Simulation summary

At the r2SCAN+rVV10 level, a Zn atom (bonded to 3 Cu of the surface) of the adsorbed product of the step ZnEt* → Zn* + Et* (earlier: ZnEt2 dissociates at its bond to Et) on bare Cu(111) surface (coverage 1.14 per nm²) (remark: the product may have lower forms) shows a smallest r(Zn–Cu) to a substrate atom of 2.40 Å, a d_max(Zn–Cu_surf) of 2.43 Å and a z coordinate relative to the highest non-hydrogen atom of the slab without adsorbate of 1.9 Å.